Calculated properties

The (101) surface of Mg4ScZn5 (P4/mmm) (12.8 Å slab) was studied in DFT-PBEsol, where its work function equals 3.9 eV.
Neutral antisite tungsten on the tantalum sublattice (W_Ta) (next to 8 Ta) in Ta7W5 (Cmmm) (24-atom supercell, W-rich conditions) was studied in DFT-HSE06 (remark: doubtful: it includes the strain energy of another functional's geometry), where its E_f equals -0.3 eV.
MnAu3 (Fmmm) was studied in HISS, where its D(E) averaged from about 0.4 eV below to about 0.4 eV above EF equals 0.197 states/eV per atom and its largest local spin magnetic moment μ_spin equals 4.639 Bohr magnetons.
A film with its surfaces parallel to the (100) planes of PdAuSn6Sb2 (approximately 12 Å thick, indexed in the ordered unit cell, with Pb on the outermost Sn sites) was studied in DFT-HSE06, where its D(E) averaged from about 0.2 eV below to about 0.2 eV above EF equals 0.315 states/eV per atom.
Within vdW-DF2, the (010) surface of Au3GeSb (P-1) (12.4 Å slab) is found to have a work function of 4.8 eV.
Nb4GaSb2 (I4/mcm) was studied in PET-OMat-S (machine-learned potential) (remark: without LO-TO splitting), where its highest optical phonon frequency at Γ equals 322 cm⁻¹.
Mg2Zn3Se2Te3 (R3m) was studied in HISS+SOC, where its theoretical electronic band gap equals 1.6 eV.
A mercury substitutional on silver (Hg_Ag) in KAgF6 (R-3m) (1 out of 4) was studied in DFT-r2SCAN, where its cell length a equals 7.574 Å, its unit cell dimension c equals 7.162 Å and its volume change per atom equals 1.236 %.
Within DFT-r2SCAN, the (010) surface of Mg2Pt3Al (Cmmm) (12.3 Å slab) is found to have a surface energy of 1.7 J/m^2.
Within r²SCAN+rVV10, a substitutional lithium dopant (Li_C) in rhombohedral graphite (C) (R-3m) (1 out of 64) (remark: doubtful: the k-mesh, or the interpolation on it, may be too coarse) is found to have a unit cell dimension c of 10.19 Å and a volume change per atom of 2.547 %.
Cd substituting for Ag in AgAl3As2Te2 (P-4m2) (1 in 4) was studied in DFT-HSE06, where its theoretical width of the largest electronic gap close to EF equals 1.539 eV and its theoretical E_LUMO − E_HOMO equals 0.000 eV.
A bismuth substitutional on tellurium (Bi_Te) (site 2 of 4) in BaCu6SeTe6 (P2) (1 out of 12) was studied in DFT-r2SCAN, where its cell length a equals 6.975 Å, its b-axis lattice constant equals 6.985 Å, its unit cell dimension c equals 7.011 Å, its average distance from the dopant site to its 3 nearest neighbors equals 2.716 Å and its volume change per atom equals 0.150 %.